Calculated properties

At the PBEsol level, W2NbCN2 (P-6m2) shows a minimum optical phonon frequency ω_min at the Γ point (imaginary modes negative) of 142.3 cm⁻¹.